Computed values

DFT-PBE predicts that VHfS4 (C2/m) has a magnetic moment per atom of 0.17 μB/atom.

DFT-PBE predicts that Ta3FeS6 (P6322) (spins alternating (0001) planes) has a magnetic moment per atom of 0.00 μB/atom.